Calculated properties

PBE0-D3(BJ)//ωB97X-D3(BJ) gives dissociative electron ionisation of isolated W(OH)₂ (products: W(OH), OH⁺, 2 e⁻) (remark: not checked against measurements; a ground state's spin is unsure) a minimum energy thermochemically required for the reaction at 0 K of 18.25 eV.

ωB97M-V//ωB97X-D3(BJ) predicts that the gas-phase electron-impact dissociative ionization e + SFCl → SCl⁺ + F + 2e (remark: not checked against measurements) has a minimum energy thermochemically required for the reaction at 0 K of 13.17 eV.

r2SCAN-D4//ωB97X-D3(BJ) gives the gas-phase dissociative electron attachment e⁻ + Ti(SH)2 → Ti(SH)⁻ + SH (remark: not checked against measurements) a minimum energy thermochemically required for the reaction at 0 K of 2.90 eV.

r2SCAN-D4//ωB97X-D3(BJ) predicts that the gas-phase dissociative ionization e⁻ + BMe2(O2CH) → BMe2⁺ + O2CH + 2 e⁻ (remark: not checked against measurements) has a minimum energy thermochemically required for the reaction at 0 K of 11.35 eV.

B2GP-PLYP-D3(BJ)//ωB97X-D3(BJ) predicts that dissociative electron capture by gaseous TaCl₄(OH) to give TaCl₃(OH)⁻ and atomic chlorine (remark: not checked against measurements) has a minimum energy thermochemically required for the reaction at 0 K of 2.39 eV.

r2SCAN-D4//ωB97X-D3(BJ) predicts that the gas-phase ion-pair formation e⁻ + SiFCl2Br → SiCl2Br⁺ + F⁻ + e⁻ (remark: not checked against measurements) has a minimum energy thermochemically required for the reaction at 0 K of 10.95 eV.

ωB97M-V//ωB97X-D3(BJ) gives the gas-phase dissociative electron attachment e⁻ + Hdmae → NMe2 + CH2CH2OH⁻ (parent molecule: 2-dimethylaminoethanol) (remark: not checked against measurements) a minimum energy thermochemically required for the reaction at 0 K of 2.75 eV.

r2SCAN-D4//ωB97X-D3(BJ) predicts that the gas-phase electron-impact dissociative ionization e + WF₃Cl₂ → WF₂Cl₂⁺ + F + 2e (remark: not checked against measurements) has a minimum energy thermochemically required for the reaction at 0 K of 13.04 eV.

PBE0-D3(BJ)//ωB97X-D3(BJ) predicts that the gas-phase dissociative ionization e⁻ + CoMe(CO) → CoMe + CO⁺ + 2 e⁻ (remark: not checked against measurements; the double hybrid and the other functionals disagree) has a minimum energy thermochemically required for the reaction at 0 K of 15.51 eV.

PBE0-D3(BJ)//ωB97X-D3(BJ) gives dissociative electron ionisation of an isolated BOCl₂ molecule giving neutral BOCl, Cl⁺ and 2 outgoing electrons (remark: not checked against measurements) a minimum energy thermochemically required for the reaction at 0 K of 14.27 eV.

ωB97M-V//ωB97X-D3(BJ) gives the gas-phase dissociative ionization e⁻ + InBr3(thf) → InBr2(thf)⁺ + Br + 2 e⁻ (thf: tetrahydrofuran) (remark: not checked against measurements) a minimum energy thermochemically required for the reaction at 0 K of 9.97 eV.

B2GP-PLYP-D3(BJ)//ωB97X-D3(BJ) gives the gas-phase dissociative electron attachment e⁻ + SiMe2(NMe2) → SiMe2⁻ + NMe2 (remark: not checked against measurements) a minimum energy thermochemically required for the reaction at 0 K of 2.55 eV.